First-principles data

* MgZrNi₄ (space group No. 216): DFT-r2SCAN room-temperature resistivity 23 μΩ·cm
* Ba₂SrNa (space group No. 99): DFT-r2SCAN (remark: doubtful) room-temperature resistivity 62 μΩ·cm
* Zr₂NTe (space group No. 194): DFT-PBEsol room-temperature resistivity 22 μΩ·cm
* BaInGe (space group No. 156): DFT-r2SCAN room-temperature resistivity 87 μΩ·cm
* CaScB₄ (space group No. 191): DFT-PBEsol room-temperature resistivity 18 μΩ·cm
* MgRuIrGe (space group F-43m): DFT-PBEsol room-temperature resistivity 5 μΩ·cm
* Cu₂Ni (space group No. 63), on the lattice of Cu2Al: DFT-r2SCAN room-temperature resistivity 4 μΩ·cm
* V2MoRu (space group Fm-3m): DFT-PBEsol room-temperature resistivity 16 μΩ·cm
* RhPdAs (space group No. 129): DFT-PBEsol room-temperature resistivity 25 μΩ·cm
* GaAlNAs (space group No. 156), at 9 GPa: DFT-PBEsol room-temperature resistivity 37 μΩ·cm
* Zr₆AlC (space group No. 148), on the lattice of Zr6AlO: DFT-PBEsol room-temperature resistivity 110 μΩ·cm
* Pt₃Au₅ (space group No. 166): DFT-r2SCAN room-temperature resistivity 5 μΩ·cm
* Y₃Rh₂Ag (space group No. 123): DFT-r2SCAN room-temperature resistivity 14 μΩ·cm
* Ca2AgCd (space group P4/mmm): DFT-r2SCAN room-temperature resistivity 12 μΩ·cm
* Ru₃Ni₃Ge₂Si (space group No. 189): DFT-PBEsol (remark: doubtful) room-temperature resistivity 80 μΩ·cm
* BaNi₂Si (space group No. 166): DFT-PBEsol room-temperature resistivity 19 μΩ·cm
* La₂Pd₂SiAs (space group No. 187): DFT-r2SCAN room-temperature resistivity 43 μΩ·cm
* Lu2Rh2Sb (space group Immm), on the lattice of La2Rh2Sb: DFT-PBEsol room-temperature resistivity 66 μΩ·cm
* ordered Zr₀.₅Ti₀.₅W₂ (space group No. 216): DFT-PBEsol room-temperature resistivity 12 μΩ·cm
* Nb₂IrAl₃ (space group No. 194): DFT-r2SCAN room-temperature resistivity 47 μΩ·cm
* BaCaCu (space group No. 129): DFT-PBEsol room-temperature resistivity 47 μΩ·cm
* Ni2CuIn (space group I-4m2): DFT-r2SCAN room-temperature resistivity 7 μΩ·cm
* ZnCuAl (space group No. 40): DFT-PBEsol room-temperature resistivity 11 μΩ·cm
* Mo2RhPt (space group Pmmm): DFT-PBEsol room-temperature resistivity 16 μΩ·cm
* LiAgCu (space group No. 44): DFT-PBEsol room-temperature resistivity 5 μΩ·cm
* ordered Hf₀.₅Zr₀.₅Al (space group No. 38): DFT-r2SCAN room-temperature resistivity 27 μΩ·cm
* Hf₃ZrTi₂N₆ (space group No. 187): DFT-PBEsol room-temperature resistivity 18 μΩ·cm
* Nb₃C (space group No. 63), on the lattice of V3C: DFT-r2SCAN room-temperature resistivity 14 μΩ·cm
* Li₂IrIn (space group No. 216): DFT-PBEsol room-temperature resistivity 8 μΩ·cm
* Hf₂CSn (space group No. 160): DFT-PBEsol room-temperature resistivity 14 μΩ·cm
* RhPdCu₆ (space group No. 123), on the lattice of RhNiCu6: DFT-r2SCAN room-temperature resistivity 6 μΩ·cm
* B31 NiSi, -3% uniaxial strain along [001]: DFT-r2SCAN room-temperature resistivity 9 μΩ·cm [experimental value: NiSi (Pnma): resistivity = 20.3 μΩ cm (bulk material, depends strongly on preparation)]